Calculated properties

We ran r2SCAN + SOC on electrons in ZrTe5 in Cm (remark: The undoped crystal's own electrons and holes change the coefficient by 10 μV/K or more up to 10¹⁸ per cm³ at 300 K, up to 10¹⁹ at 600 K and up to 10²⁰ at 900 K, and the second set's often at heavier doping and lower temperature too. Those values, of which some even have their sign reversed, hang on the gap, and on giving electrons and holes the same relaxation time. r2SCAN usually makes a gap too narrow. HSE06 gives these bands a gap of 0.29 eV) and found that its Seebeck coefficient S at T = 900 K and doping concentration 1e+18 cm⁻³ is 3 μV K⁻¹, its Seebeck coefficient S at T = 900 K and doping concentration 1e+19 cm⁻³ is -43 μV K⁻¹, its Seebeck coefficient S at T = 900 K and doping concentration 1e+20 cm⁻³ is -215 μV K⁻¹ and its Seebeck coefficient S at T = 900 K and doping concentration 1e+21 cm⁻³ is -114 μV K⁻¹. When p-type transport in GaF₃ in No. 167 is calculated with HSE06 + SOC (remark: The holes are so heavy that they may hop rather than move in bands, which the calculation assumes), the Seebeck coefficient S at T = 900 K and doping concentration 1e+18 cm⁻³ is 945 μV K⁻¹, the Seebeck coefficient S at T = 900 K and doping concentration 1e+19 cm⁻³ is 747 μV K⁻¹, the Seebeck coefficient S at T = 900 K and doping concentration 1e+20 cm⁻³ is 549 μV K⁻¹ and the Seebeck coefficient S at T = 900 K and doping concentration 1e+21 cm⁻³ is 350 μV K⁻¹. We ran r2SCAN + SOC on electrons in CuGaSeS in I212121 and found that its Seebeck coefficient S at T = 900 K and doping concentration 1e+18 cm⁻³ is -384 μV K⁻¹, its Seebeck coefficient S at T = 900 K and doping concentration 1e+19 cm⁻³ is -204 μV K⁻¹ and its Seebeck coefficient S at T = 900 K and doping concentration 1e+20 cm⁻³ is -80 μV K⁻¹. When p-type transport in CaMgSi₂O₆ in No. 15 is calculated with r2SCAN + SOC (remark: The holes are so heavy that they may hop rather than move in bands, which the calculation assumes), the Seebeck coefficient S at T = 900 K and doping concentration 1e+18 cm⁻³ is 877 μV K⁻¹, the Seebeck coefficient S at T = 900 K and doping concentration 1e+19 cm⁻³ is 679 μV K⁻¹, the Seebeck coefficient S at T = 900 K and doping concentration 1e+20 cm⁻³ is 481 μV K⁻¹ and the Seebeck coefficient S at T = 900 K and doping concentration 1e+21 cm⁻³ is 283 μV K⁻¹. We ran HSE06 + SOC on n-type conduction in Cd₂SeS in No. 115 and found that its Seebeck coefficient S at T = 900 K and doping concentration 1e+18 cm⁻³ is -391 μV K⁻¹, its Seebeck coefficient S at T = 900 K and doping concentration 1e+19 cm⁻³ is -203 μV K⁻¹ and its Seebeck coefficient S at T = 900 K and doping concentration 1e+20 cm⁻³ is -71 μV K⁻¹. We ran HSE06 + SOC on electrons in NaAlF4 in Cmcm and found that its Seebeck coefficient S at T = 900 K and doping concentration 1e+18 cm⁻³ is -565 μV K⁻¹, its Seebeck coefficient S at T = 900 K and doping concentration 1e+19 cm⁻³ is -368 μV K⁻¹ and its Seebeck coefficient S at T = 900 K and doping concentration 1e+20 cm⁻³ is -181 μV K⁻¹. We ran r2SCAN + SOC on p-type transport in Ag₂S in No. 19 (remark: The undoped crystal's own electrons and holes change the coefficient by 10 μV/K or more up to 10²⁰ per cm³ at 300 K, up to 10²⁰ at 600 K and up to 10²⁰ at 900 K, and the second set's often at heavier doping and lower temperature too. Those values, of which some even have their sign reversed, hang on the overlap, and on giving electrons and holes the same relaxation time. r2SCAN can close a real gap. HSE06 gives these bands a gap of 0.11 eV) and found that its Seebeck coefficient S at T = 900 K and doping concentration 1e+18 cm⁻³ is -52 μV K⁻¹, its Seebeck coefficient S at T = 900 K and doping concentration 1e+19 cm⁻³ is -46 μV K⁻¹, its Seebeck coefficient S at T = 900 K and doping concentration 1e+20 cm⁻³ is 27 μV K⁻¹ and its Seebeck coefficient S at T = 900 K and doping concentration 1e+21 cm⁻³ is 126 μV K⁻¹. We ran r2SCAN + SOC on electrons in Al2AsP in I-42d and found that its Seebeck coefficient S at T = 900 K and doping concentration 1e+18 cm⁻³ is -605 μV K⁻¹, its Seebeck coefficient S at T = 900 K and doping concentration 1e+19 cm⁻³ is -408 μV K⁻¹, its Seebeck coefficient S at T = 900 K and doping concentration 1e+20 cm⁻³ is -218 μV K⁻¹ and its Seebeck coefficient S at T = 900 K and doping concentration 1e+21 cm⁻³ is -76 μV K⁻¹. When p-type transport in BaBiAlS₄ in No. 11 is calculated with HSE06 + SOC, the Seebeck coefficient S at T = 900 K and doping concentration 1e+18 cm⁻³ is 780 μV K⁻¹, the Seebeck coefficient S at T = 900 K and doping concentration 1e+19 cm⁻³ is 582 μV K⁻¹, the Seebeck coefficient S at T = 900 K and doping concentration 1e+20 cm⁻³ is 384 μV K⁻¹ and the Seebeck coefficient S at T = 900 K and doping concentration 1e+21 cm⁻³ is 190 μV K⁻¹. We ran r2SCAN + SOC on p-type transport in AlVO₄ in No. 2 (remark: The holes are so heavy that they may hop rather than move in bands, which the calculation assumes) and found that its Seebeck coefficient S at T = 900 K and doping concentration 1e+18 cm⁻³ is 791 μV K⁻¹, its Seebeck coefficient S at T = 900 K and doping concentration 1e+19 cm⁻³ is 593 μV K⁻¹, its Seebeck coefficient S at T = 900 K and doping concentration 1e+20 cm⁻³ is 394 μV K⁻¹ and its Seebeck coefficient S at T = 900 K and doping concentration 1e+21 cm⁻³ is 197 μV K⁻¹. When p-type transport in C₆H₄AgN₅ in No. 2 is calculated with r2SCAN + SOC (remark: The holes are so heavy that they may hop rather than move in bands, which the calculation assumes), the Seebeck coefficient S at T = 900 K and doping concentration 1e+18 cm⁻³ is 799 μV K⁻¹, the Seebeck coefficient S at T = 900 K and doping concentration 1e+19 cm⁻³ is 601 μV K⁻¹, the Seebeck coefficient S at T = 900 K and doping concentration 1e+20 cm⁻³ is 402 μV K⁻¹ and the Seebeck coefficient S at T = 900 K and doping concentration 1e+21 cm⁻³ is 199 μV K⁻¹. When electrons in TlPd3O4 in Fm-3m is calculated with r2SCAN + SOC (remark: The undoped crystal's own electrons and holes change the coefficient by 10 μV/K or more up to 10¹⁸ per cm³ at 900 K, and the second set's often at heavier doping and lower temperature too. Those values hang on the gap, and on giving electrons and holes the same relaxation time. r2SCAN usually makes a gap too narrow. HSE06 gives these bands a gap of 1.96 eV), the Seebeck coefficient S at T = 900 K and doping concentration 1e+18 cm⁻³ is -695 μV K⁻¹, the Seebeck coefficient S at T = 900 K and doping concentration 1e+19 cm⁻³ is -594 μV K⁻¹, the Seebeck coefficient S at T = 900 K and doping concentration 1e+20 cm⁻³ is -402 μV K⁻¹ and the Seebeck coefficient S at T = 900 K and doping concentration 1e+21 cm⁻³ is -235 μV K⁻¹.